First-principles data

- SnPaSe3 in #11: r2SCAN+rVV10 mean electron effective mass 0.61 m_e
- MgCrO5P in #15: r2SCAN+U mean electron effective mass 3.10 m_e
- VMn2F8 in #121: r2SCAN+U mean electron effective mass 4.40 m_e
- CdAgAsO4 in #43: DFT-r2SCAN mean electron effective mass 0.30 m_e
- C10H8O2 in #4: r2SCAN+rVV10 mean electron effective mass 4.80 m_e
- Fr4PtS in P4/mmm: DFT-r2SCAN mean electron effective mass 0.34 m_e
- YLi5S4 in #71: DFT-r2SCAN mean electron effective mass 0.57 m_e
- AmAgFr2Cl6 in #225: r2SCAN+rVV10 mean electron effective mass 11.00 m_e
- MnCaP2O7 in #14: r2SCAN+U mean electron effective mass 0.52 m_e
- C18H4F10N2O in #1: r2SCAN+rVV10 mean electron effective mass 4.10 m_e
- BaSnO6H6 in #14: DFT-r2SCAN mean electron effective mass 0.48 m_e
- LaPb2KCl8 in #47: r2SCAN+rVV10 mean electron effective mass 0.52 m_e